* intermetallic BaCu3In [I4mm, no. 107]: r²SCAN calculated band-gap energy 0.00 eV